Calculated properties

According to transition-state theory on r2SCAN+rVV10, a single adatom of Mo on Cu(111) with one quarter of its top-layer sites taken by Mg (remark: not checked against measurements; the added element's arrangement is assumed) has a Γ_hop per path in the easiest direction at 25 °C of 110 s⁻¹, a Γ_hop per path in the easiest direction at 100 °C of 14000 s⁻¹, a Γ_hop per path in the easiest direction at 250 °C of 3.4e+06 s⁻¹ and a Γ_hop per path in the easiest direction at 400 °C of 7.1e+07 s⁻¹.
At the transition-state theory on RPBE with r2SCAN+rVV10's prefactor level, a single Co adatom on 1 ML pseudomorphic Ag/Ru(0001) (remark: not checked against measurements; the added element's arrangement is assumed; only a scale, as the barrier is under 3 kT) shows a Γ_hop per path in the easiest direction at 25 °C of 6.1e+11 s⁻¹, a Γ_hop per path in the easiest direction at 100 °C of 7.7e+11 s⁻¹, a Γ_hop per path in the easiest direction at 250 °C of 1e+12 s⁻¹ and a Γ_hop per path in the easiest direction at 400 °C of 1.2e+12 s⁻¹.
At the transition-state theory on PBEsol with r2SCAN+rVV10's prefactor level, a single Ru atom adsorbed on a pseudomorphic Ag bilayer on Mo(110) (remark: not checked against measurements; the added element's arrangement is assumed) shows a Γ_hop per path in the easiest direction at 25 °C of 4000 s⁻¹, a Γ_hop per path in the easiest direction at 100 °C of 240000 s⁻¹, a Γ_hop per path in the easiest direction at 250 °C of 2.7e+07 s⁻¹ and a Γ_hop per path in the easiest direction at 400 °C of 3.6e+08 s⁻¹.
According to transition-state theory on PBEsol with r2SCAN+rVV10's prefactor, an isolated W adatom on W(110) with 0.25 ML of Al substituted into the surface layer (remark: not checked against measurements; the added element's arrangement is assumed) has a Γ_hop per path in the easiest direction at 25 °C of 1.1e-19 s⁻¹, a Γ_hop per path in the easiest direction at 100 °C of 2.2e-13 s⁻¹, a Γ_hop per path in the easiest direction at 250 °C of 3.2e-06 s⁻¹ and a Γ_hop per path in the easiest direction at 400 °C of 0.030 s⁻¹.